Calculated properties

formula  system  method  remark  result
pristine α-Al2O3(1-102)  etch step PF3(g) → F (on 1 Al) + PF2 (on 2 Al and 1 O) (PF3 breaking its P-F bond), computational cell spanning 1.22 nm² in the surface plane  r²SCAN+rVV10  charges from the smooth valence density  q_Bader summed over the atoms from the gas (adsorbed product state) -0.19 e
reaction Al(N(CH3)2)I2* → AlI2* + N(CH3)2* on Al/Cu-terminated θ-CuAl2(101)  -  harmonic transition-state theory on optB88-vdW//rev-vdW-DF2  the same calculation in rev-vdW-DF2 missed its lab check on barriers  log10 of the rate constant of the forward reaction in s⁻¹ at 200 °C 7.1; log10 of the rate constant of the forward reaction in s⁻¹ at 300 °C 8.2; log10 of the rate constant of the forward reaction in s⁻¹ at 400 °C 9.0; log10(k_rev/s⁻¹) at 300 °C, per site at unit coverages 11.7; log10 of the probability of reaction per surface impingement from the gas at 300 °C 0.0
Te substituting for Cu at the Σ9 (221)[1-10] symmetric tilt grain boundary in fcc Cu  0.39 nm² of boundary per Te atom, tensile test along the boundary normal at T = 0 K, in-plane lattice constants held fixed, 80-site bicrystal, shortest in-plane dimension 5.1 Å, boundary separation 12 Å, zero strain at the length of the solute-free bicrystal  r2SCAN  less sure, as a step didn't converge; a rearranged structure's, as it gave way in part first, so it may depend much on the loading steps  Cu–Cu separation of the most stretched neighbour pair at the critical strain (peak stress) 4.37 angstrom; largest inscribed-sphere radius at maximum stress, to the nearest nucleus 2.6 angstrom; peak sideways sliding between neighbouring atoms at σ_max 1.6 angstrom
low-density amorphous structure of InGaZnO4 at 5.53 grams per cubic centimetre  O atom (neighbours Zn at 1.93 Å (which has 5 O), Zn at 1.95 Å (5 O), Ga at 1.98 Å (5 O), Zn at 2.36 Å (5 O)), pristine, quenched model 5, 1 eV broadening, energies calibrated against the measured ZnO peak  LAK with a full core hole on r²SCAN geometries  such values missed their lab check; a learned potential made the glass  onset energy of the oxygen K-edge NEXAFS spectrum at the 0.25 Mb level 531.78 eV; center of mass of the O K-edge XAS spectrum between 528 and 548 eV 538.80 eV; energy position of peak 1 of 3 in the O K-edge X-ray absorption near-edge structure 533.9 eV; position of the 2nd of 3 oxygen K-edge absorption peaks 539.0 eV; O K-edge XANES peak position (peak 3 of 3) 542.2 eV
amorphous Ga-Zn oxide (Ga:Zn = 1:2)  O atom (bonded to 1 Ga and 2 Zn at 1.87 to 1.96 Å), defect-free, quenched sample 5  r2SCAN  such values missed their lab check; a learned potential made the glass  oxygen-17 quadrupolar coupling C_Q 3.56 MHz; electric field gradient asymmetry parameter 0.08
clean (001) face of TiSi2 in the C54 structure  F atom (bonded to C, and to Ti of the surface) of intact adsorbed octafluorocyclobutane, adsorbed at an areal density of 0.64/nm²  RPBE ΔSCF on r²SCAN+rVV10 geometries  not checked against measurements; the thin slab distorts; the surface is metastable, as it has a lower form; at best metastable, as a reacted form is lower  F 1s BE shift (after adding the work function of the surface without adsorbates, reference: F attached to C in C4F8 vapor) -2.33 eV
outward O diffusion at Ru(10-11)  θ_O = 1.5 nm⁻², IS: lowest subsurface minimum at depth ≤ 2.15 Å, FS: lowest on-surface minimum  r²SCAN+rVV10 on rescaled rev-vdW-DF2 geometries  the same calculation in rev-vdW-DF2 missed its lab check  overall barrier height excluding zero-point energy 0.07 eV
2H-AlN  V_Al-S_N associate, charge -1, spin 1/2, about C1 symmetry, nucleus: S with 3 Al at 2.21 to 2.24 Å, part of the defect, 3.0 Å from the atom with the most spin  r²SCAN on HSE06 geometries  -  CQ(³³S) 3.87 MHz; N↑ − N↓ in the atom's Voronoi cell 0.045 electrons
the aqueous equilibrium [HfF3(OH)(H2O)2] + HF + H2O ⇌ [HfF4(H2O)4]  -  ωB97M-V/C-PCM//B3LYP-D4 with no outer waters  not checked against measurements, and ωB97M-V/SMD's mean absolute error on binding constants is 9.3 log units  log K at 25 °C 7.0
short-circuited ZrN(111)/Pca2_1-HfO2(001)/ZrN(111) heterostructure with each electrode terminated by its N plane  8 cation monolayers, rocksalt ZrN epitaxially strained to the ferroelectric, atomically sharp interfaces, monodomain, P referenced to the Fm-3m fluorite phase  PBEsol with a finer k-mesh on r²SCAN+rVV10 geometries  the same calculation in HSE06 missed its lab check; the electrode is strained by up to 6.9%; an electrode reconstructed  hole Schottky barrier height with polarization pointing toward the interface 0.78 eV
Si(110), with one F on each top Si atom  etch step (*Si)(*SiF)2SiF + Cl(g) → (*Si)(*SiF)SiClF + *SiF• (Cl• breaking the Si-Si chain bond), 1.25 nm² cell  r²SCAN+rVV10  other bonds change too; the saddle covers only a later part of the step; the saddle may be that of another motion; without the halogen atom's spin-orbit coupling  vibrational zero-point correction to the saddle-point energy relative to the infinitely separated reactants 0.03 eV
AlH(CH3) adsorbed on the mixed aluminum/iridium-terminated (110) face of IrAl already covered with 9.8 fluorine atoms per square nanometer  1.02 nm² of surface per periodic cell  optB88-vdW//rev-vdW-DF2  the same calculation in rev-vdW-DF2 missed its lab check on clean surfaces; the surface itself rearranges; the layer rearranges into a higher form than its reference, and a lower one may exist; a bond is so stretched that an adsorbate may be little more than its pieces; the layer has a lower arrangement that the search missed; the search may have missed a lower arrangement of the layer; may include a further rebuilding of the surface  adsorption energy penalty vs. the clean surface (positive = weaker binding) -1.28 eV